Computed values

Q: What does mBEEF give for MgGeAs₂ in I4̄2d (remark: doubtful: it includes the strain energy of another functional's geometry)?
A: The heat of formation is -0.4 eV/atom.

Task: estimate the SevenNet-0 (machine-learned potential) result for Co4Se3S5 in R3.
Answer: heat of formation -0.3 eV/atom